Computed values

Nb2PtSe6 [C2/m] | r2SCAN+rVV10 | atomic volume 22.2 A^3/atom